Computed values

Within r2SCAN with half a core hole, an O atom (of a hydroxyl; neighbours Ga at 1.91 Å (which has 5 O), In at 2.27 Å (6 O), In at 2.57 Å (6 O); H at 0.982 Å; 0.98 Å from the defect) at interstitial H (charge +1; as a hydroxyl; nearest metals Ga at 2.4 Å, In at 2.5 Å, In at 2.7 Å, In at 2.9 Å and In at 3.0 Å) in amorphous form of InGaZnO4 (remark: such values missed their lab check; a learned potential made the glass) is found to have an O K-edge XAS onset shift vs. the same atom in the defect-free structure of 2.01 eV and a ΔE_centroid (O K-edge XAS, relative to the same atom without the defect) of 1.54 eV.